r²SCAN predicts that (001) cleavage with W replacing Mo atoms at the fracture plane in MoSi₂ (molybdenum disilicide) (I4/mmm, No. 139) (C11b structure, W sheet of 2.44 nm⁻² or 1 per 4 primitive surface cells, uncharged cell, fracture plane between atomic layers spaced 1.33 Å, Si outermost on each face) has a rigid separation energy (at a rigid opening of 0.25 Å) of 0.404 J/m², a rigid separation energy (at a rigid opening of 0.45 Å) of 1.043 J/m², a rigid separation energy (at a rigid opening of 0.58 Å) of 1.502 J/m², a rigid separation energy (at a rigid opening of 0.65 Å) of 1.750 J/m², a rigid separation energy (at a rigid opening of 0.9 Å) of 2.599 J/m² and a rigid separation energy (at a rigid opening of 1.4 Å) of 3.890 J/m².

r2SCAN+rVV10 gives the etch step (*N)2(*NH)Ti(NH2) + HF(g) + H2O(g) → (*N)2(*NH)TiF + H2O(g) + NH3(g) (HF replacing NH2, with H2O as the proton's relay; Ti in place of the reacting Si atom) on (0001) face of beta-Si₃N₄ carrying 6.0 NH₂ and 6.0 NH groups per square nanometer (A_cell = 1.50 nm²) (remark: this method missed its lab check on barriers; a higher saddle may lie on the way; a proton is already shared or passed in the adsorbed state) an activation barrier (from the adsorbed state) of 0.57 eV.

r2SCAN+rVV10 predicts that a free-standing (-111) film of 6 cation layers cut from monoclinic (P21/c) ZrO2 (with 2 H2O taken up on each face, doped with 1 Al for Zr and 1 interstitial H per 44 Å² cell, dopants in the second cation layer) (remark: not checked against measurements; sensitive to the arrangement of H) has a change on doping in the vacuum-level step (face near the dopants minus far face) of -0.11 eV.

DD-PBE0 on r2SCAN geometries gives an extra Ni atom in amorphous SiBCN with 8% H (charge +1, Fermi level at mid-gap, mean over cells' lowest sites) (remark: not checked against measurements; the glass is a bond-switching model; the guest binds to a flaw of the glass in some cells; charge or spin leaves the guest in some cells; the glass settled further in some cells) a solution energy (against a free Ni atom) of -3.24 eV.

r2SCAN ΔSCF on HSE06 geometries gives an In atom (bonded to 5 O at 2.05 to 2.26 Å; 2.3 Å from the defect's centre; 1.3 Å into the amorphous InGa3Zn2O8 from the interface) at an O vacancy with added 2 F (charge 0; 0.3 Å into the amorphous HfO2 from the interface) in a stack of amorphous HfO₂ film on amorphous InGa₃Zn₂O₈ (remark: atoms' shifts narrowly missed their lab check; one small model of the interface) a core-level In 3d binding-energy shift (relative to the same atom without the defect) of 0.18 eV.

HSE06-D3(BJ) on r2SCAN+rVV10 geometries gives an antiparallel bilayer of GaSe-type AlSe on PtSe2 midway between AbC AccA and AbC BaaB stacking (stacking notation starts at the bottom, capitals mark anions, common in-plane lattice imposed on the layers) (remark: not checked against measurements; sensitive to the layer spacing, which this method didn't relax) an energy relative to AbC AccA stacking of 27.60 meV per unit cell.

rev-vdW-DF2//r2SCAN+rVV10 gives the etch step (*GeH)(*Si)2Si(OH) + HF(g) + H2O(g) → (*GeH)(*Si)SiF(OH) + *SiH + H2O(g) (HF breaking the Si-Si back bond, with H2O as the proton's relay) on Si₀.₅Ge₀.₅(100) with each Si–Ge dimer capped by OH at Si and H at Ge, alternating sides along the row (central Si, starting bonds to O/Si/Si/Ge = 1.66/2.35/2.36/2.47 Å, dissociation of the 2.35 Å bond, 1.22 nm² per cell) (remark: not checked against measurements; one random arrangement of the alloy; other bonds change too) a reaction energy (from the separated reactants to the separated products) of -0.63 eV and a reaction energy (from the separated reactants to the adsorbed products, before desorption) of -1.07 eV.

PBE0-D3(BJ)//ωB97X-D3(BJ) gives the gas-phase dissociation CoCp(CO)(thf) → CoCp(thf) + CO (thf: tetrahydrofuran) (remark: not checked against measurements; a ground state's spin is unsure) a bond dissociation energy at 0 K of 1.49 eV.